First-principles data

Task: estimate the r2SCAN on r2SCAN+rVV10 geometries result for a surface Cu atom (bonded to 9 Cu, and to Cl of the adsorbate; 0.1 Å above the adsorbate-free surface's top heavy atom; one of 6 alike) beside reacted InCl3 (split into ClIn (on Cu) and 2 × Cl (on Cu)) on pristine Cu(111) (areal coverage of 1.14 per square nanometer) (remark: other products may be lower).
Answer: Bader effective charge of copper in the ground state 0.14 e, q_Bader(Cu) with the core hole (hole charge included) 0.64 e and range (max − min) of Cu 2p3/2 shifts over like atoms in the initial-state approximation 0.11 eV